- tetragonal Pd1 Pt1 Sr1 in P-4m2, m/n superlattice, m = 2, n = 2: LAK density of states within about 0.4 eV of the Fermi energy 0.459 states/eV per atom
- orthorhombic As1 Ge1 Mg1 P1 in I2_12_12_1, m/n superlattice, m = 1, n = 1: MACE-MPA-0 (machine-learned potential) heat of formation -0.3 eV per atom
- monoclinic S1 Se2 Sn2 Te1 in Cm, m/n superlattice, m = 1, n = 1: DFT-LDA density of states within about 0.4 eV of the Fermi energy 0.266 states/eV per atom
- monoclinic S4 Se1 Sn2 Te3 Zr2 in Cm, m/n superlattice, m = 1, n = 1: PW91 calculated E_gap 0.0 eV
- CuAu-ordered Ga2AsP, m/n superlattice, m = 1, n = 1: DFT-LDA θD from elastic constants 380.1 K
- ScGaS3, sheet, two layers, parallel, S over S: PET-OMat-S+D3(BJ) (machine-learned potential) binding energy per unit area between the two layers 0.335 J/m^2
- trigonal Fe1 Pb2 Se2 Te1 in P3m1: GGA-PBEsol density ρ 8.229 g/cm^3, average nearest-neighbour interatomic distance 2.852 Å, lattice parameter along the a axis 4.107 Å, cell length c 10.44 Å, average bond length from Fe to its 6 closest atoms 2.724 Å
- monoclinic Fe1 S1 Se1 in P2/m, m/n superlattice, m = 1, n = 1: GGA-PBEsol volume per atom 15 A^3/atom
- O1 Tl2, two-dimensional crystal: SCAN ionisation energy 5.0 eV
- monoclinic Pd1 Pt1 Te2 in P2_1/m: GGA-PBEsol heat of formation -0.3 eV per atom
- monoclinic Bi1 Sb1 in P2_1/m, m/n superlattice, m = 2, n = 2: r2SCAN meta-GGA volume per atom 34 A^3/atom
- TiWAl2Co2 in P-4m2, 2 + 2 superlattice: GGA-PBE density of states within about 0.4 eV of the Fermi energy 0.970 states/eV per atom, spin polarization near the Fermi level -3.38 %, max. atomic spin moment ms 0.312 μB
- hexagonal Mo1 N2 Zr1 in P-6m2: GGA-PBE density of states within about 0.4 eV of the Fermi energy 0.434 states/eV per atom
- trigonal C1 N1 Nb1 Ti1 in P3m1: DFT-LDA heat of formation -1.3 eV per atom
- PtPdSi in I-4m2: MACE-MPA-0 (machine-learned potential) (remark: doubtful) heat of formation -0.7 eV per atom
- orthorhombic S2 Se2 Sn1 Zr1 in Cmmm, m/n superlattice, m = 3, n = 3: GGA-PBE calculated E_gap 0.0 eV
- monoclinic Co2 Ir2 Pt1 Ru1 in Pm, m/n superlattice, m = 1, n = 1: SevenNet-l3i5 (machine-learned potential) heat of formation 0.0 eV per atom
- Ca2TeSe in P4/mmm, 1 + 1 superlattice: GGA-PBEsol density ρ 4.188 g/cm^3, average nearest-neighbour interatomic distance 3.052 Å, lattice parameter along the a axis 4.316 Å, cell length c 6.104 Å, average bond length from Te to its 6 closest atoms 3.052 Å, average bond length from Se to its 6 closest atoms 3.052 Å
- In1 S1, two-dimensional crystal, 2L, parallel, top-layer S over bottom-layer In: PBE+D3 ionisation energy 6.1 eV
- orthorhombic Ta3 Ti1 in Cmmm: MACE-MPA-0 (machine-learned potential) volume per atom 18 A^3/atom
- trigonal Hg4 S1 Se2 Te1 in P3m1, m/n superlattice, m = 1, n = 1: Stillinger-Weber (force field) volume per atom 29 A^3/atom
- tetragonal Cd1 Te2 Zn1 in P-4m2: rSCAN (remark: doubtful: it includes the strain energy of another functional's geometry) heat of formation -0.5 eV per atom
- SrEuSi4 in I-4m2: r2SCAN meta-GGA volume per atom 22 A^3/atom
- Ga1 In1 S2, two-dimensional crystal: DFT-LDA (remark: doubtful) electron affinity (EA) 4.5 eV
- trigonal Al1 Na1 S2 in P3m1: GGA-PBE density ρ 1.986 g/cm^3, average nearest-neighbour interatomic distance 2.313 Å, lattice parameter along the a axis 3.889 Å, cell length c 7.284 Å, average bond length from Na to its 3 closest atoms 2.592 Å
- rhombohedral Co1 Fe1 Ni1 Pd1 in R3m: PET-OMat-S (machine-learned potential) C11 260.7 GPa, C12 114.6 GPa, C13 91.56 GPa, C33 297.0 GPa, C44 -8.05 GPa, highest Gamma-point phonon wavenumber of the calculated cell 258.7 1/cm
- Se1 Te1 W1, two-dimensional crystal, double layer, interlayer rotation 180°, Te at the W top site: vdW-DF-C09 (remark: doubtful) ionisation energy 5.5 eV
- monoclinic S4 Sn1 Zr1 in C2/m: r²SCAN+D3(BJ) volume per atom 23 A^3/atom
- Ti2PBr in P-6m2: GGA-PBE heat of formation -0.9 eV per atom
- Ga1 Sb1 Se2 Te1, two-dimensional crystal, double layer, interlayer rotation 180°, Se–Se eclipsed across the interface: PBE+D3(BJ) density of states within about 0.2 eV of the Fermi energy 0.150 states/eV per atom, binding energy per unit area between the two layers 0.441 J/m^2
- PtS2, sheet, two layers, turned 180°, S over a deeper S: HSE06 hybrid DFT (remark: doubtful) ionisation energy 6.3 eV
- SrCaScReO6 in F-43m, 1 + 1 superlattice: GGA-PBEsol heat of formation -2.7 eV per atom